WN (space group #194)
functional: DFT (PBE)
DOS within ~0.2 eV of EF: 0.402 states/eV per atom
mean Fermi speed: 7.973 10⁵ m/s

Hg2STe (space group Pmmn)
functional: DFT (PBEsol)
DOS within ~0.2 eV of EF: 0.438 states/eV per atom

NbSTe (space group #186), lattice parameters set to MoSTe values
functional: PBE+D3(BJ)
DOS within ~0.2 eV of EF: 1.389 states/eV per atom

NbRu2 (space group Fd-3m)
functional: DFT (PBE)
DOS within ~0.2 eV of EF: 1.255 states/eV per atom